At the r²SCAN+rVV10 level, a-ITO (Sn:In = 80:20) (remark: a learned potential made the glass) shows a density of 6.541 g/cm3, a modulus of elasticity of 115 GPa, an avg. CN of cations of 5.86, an avg. bond length of 2.085 angstrom and a formation energy per atom (E$_{form}$) of -1.73 eV/atom.
According to r²SCAN+rVV10, a-Si$_{36.5}$B$_{5.9}$O$_{8.6}$N$_{48.9}$ (remark: a learned potential made the glass) has a density of 2.903 g/cm3, a modulus of elasticity of 218 GPa, an avg. CN of cations of 3.88, an avg. bond length of 1.700 angstrom and a formation energy per atom (E$_{form}$) of -1.26 eV/atom.
At the r²SCAN level, amorphous nickel-nitrogen (84 at.% Ni and 16 at.% N) (remark: a learned potential made the glass) shows a density of 8.283 g/cm3, an average CN of 11.1, an avg. bond length of 2.426 angstrom and a formation energy per atom (E$_{form}$) of 0.156 eV/atom.
At the a learned potential level, amorphous Si84Sc16 oxynitride with 22% N shows a density of 2.630 g/cm3, a total atom concentration of 74.92 atoms/nm³ and a cation coordination number (average) of 4.22.
At the r²SCAN+rVV10 level, amorphous Ta52Nb41Ge7 oxide (remark: a learned potential made the glass) shows a density of 5.741 g/cm3, a modulus of elasticity of 76.7 GPa, an avg. CN of cations of 5.45, an avg. bond length of 1.942 angstrom and a formation energy per atom (E$_{form}$) of -2.85 eV/atom.
According to r²SCAN+rVV10, amorphous Hf38Si28Zr26Ta8 oxide (remark: a learned potential made the glass) has a density of 6.106 g/cm3, a modulus of elasticity of 105 GPa, an avg. CN of cations of 5.56, an avg. bond length of 1.996 angstrom and a formation energy per atom (E$_{form}$) of -3.40 eV/atom.
At the r²SCAN+rVV10 level, a-Al$_{19.6}$Hf$_{14.9}$Ta$_{1.8}$O$_{63.7}$ (remark: a learned potential made the glass) shows a density of 6.475 g/cm3, a modulus of elasticity of 145 GPa, an avg. CN of cations of 5.34, an avg. bond length of 1.956 angstrom and a formation energy per atom (E$_{form}$) of -3.42 eV/atom.
At the r²SCAN+rVV10 level, amorphous Hf44Al23Ta18Zr15 oxide (remark: a learned potential made the glass) shows a density of 7.557 g/cm3, a modulus of elasticity of 143 GPa, an avg. CN of cations of 6.00, an avg. bond length of 2.037 angstrom and a formation energy per atom (E$_{form}$) of -3.47 eV/atom.